DFT (PBEsol) gives CsIO4 (space group I4_1/amd, #141) a calculated band-gap energy of 2.4 eV.
vdW-DF-cx gives an atomically thin sheet of ordered In0.75Ga0.25Te0.75Se0.25 a calculated band-gap energy of 0.9 eV.
DFT (PBEsol) gives the Pt2Te (11-20) surface (space group P6_3/mmc, #194) (7.8 Å slab) a calculated band-gap energy of 0.0 eV.
DFT (PBEsol) gives the Ag2AsMn2S6 (110) surface (space group C2/m, #12) (10.1 Å slab) (remark: not the ground state) a calculated band-gap energy of 0.0 eV.
hybrid DFT (HSE06) predicts that ordered Mg0.25Hg0.25Zn0.5Se (space group I-42m, #121) has a calculated band-gap energy of 1.9 eV.
DFT (r2SCAN) predicts that the InLa3Ru (10-10) surface (space group P6_3/mmc, #194) (13.0 Å slab) has a calculated band-gap energy of 0.0 eV.
SCAN+rVV10 predicts that the vacancy-ordered double perovskite I6PdRb2 (111) surface (6.4 Å slab) has a calculated band-gap energy of 0.7 eV.
hybrid DFT (HSE06) gives the Al5Fe6Mn (010) surface (space group Cmmm, #65) (6.0 Å slab) a calculated band-gap energy of 0.0 eV.
hybrid DFT (HSE06) gives the Au4CuGa2 (010) surface (space group Pbam, #55) (12.0 Å slab) a calculated band-gap energy of 0.0 eV.
r2SCAN+SOC gives the Nb2W (001) surface (space group I4/mmm, #139) (9.7 Å slab) a calculated band-gap energy of 0.0 eV.
MS-PBEl gives a (11-20) thin film of PdSbSr (film thickness ~9 Å, plane indexed on the ordered lattice, Bi replacing the outermost Sb atoms) a calculated band-gap energy of 0.0 eV.
N12-SX predicts that the (110) surface of Mg8Au3Sn2 (space group Cmmm) (7.6 Å film) has a calculated band-gap energy of 0.0 eV.
hybrid DFT (HSE06) predicts that the AlBaGa (11-20) surface (space group P-6m2, #187) (17.7 Å slab) has a calculated band-gap energy of 0.0 eV.
hybrid DFT (HSE06) predicts that Co2Ge3O8 (space group C2/m, #12) (remark: doubtful: two programs disagree under PBEsol) has a calculated band-gap energy of 3.6 eV.
HSE12 predicts that the Ir3Si2 (11-20) surface (space group P-3m1, #164) (4.0 Å slab) has a calculated band-gap energy of 0.0 eV.
hybrid DFT (HSE06) predicts that BiGd (space group Fm-3m, #225) has a calculated band-gap energy of 0.0 eV.
PBEsol+DMFT gives CdCo3O4 (space group Pm-3m) (remark: not the ground state) a calculated band-gap energy of 3.0 eV.
hybrid DFT (HSE06) gives the As6CoPd (100) surface (space group C2/m, #12) (8.4 Å slab) a calculated band-gap energy of 0.0 eV.
rev-vdW-DF2 gives SnHgS2 (space group P-3m1) (remark: doubtful: the gap is so narrow that the bands may be crossed or inverted) a calculated band-gap energy of 0.1 eV.
hybrid DFT (HSE06) predicts that the (10-11) surface of Al4HfZr2C6 (space group R-3m) (8.6 Å film) has a calculated band-gap energy of 0.0 eV.
HISS gives the CdGeO6Te (11-20) surface (space group P312, #149) (10.1 Å slab) a calculated band-gap energy of 3.4 eV.
HISS gives a (010) thin film of Ni2SbSn (film thickness ~10 Å, plane indexed on the ordered lattice, In replacing the outermost Sn atoms) a calculated band-gap energy of 0.0 eV.
hybrid DFT (HSE06) gives the (001) surface of WMo2O6 (space group P42/mnm) (16.2 Å film) a calculated band-gap energy of 0.0 eV.
HSE12s predicts that C2Cr3Mo3N10W6 (space group Cm, #8) has a calculated band-gap energy of 0.0 eV.